Formula; Case; Functional; Remark; +2/+1 CTL relative to the InP VBM [eV]
an In dangling bond (backed by two P and one O) with added F near the interface of HfO2 on In-terminated InP(001); 1.0 Å into the InP from interface 2, the lower cation-terminated (001) face of InP against HfO2; HISS; "one site in one model; one charge is only metastable; a lower structure may be missing; the passivant also bonds to other atoms; the passivant doesn't stay bonded at the defect; the defect moves or rebonds away from this site; its depth differs with its charge; the same calculation in HSE06 missed its lab check"; 2.51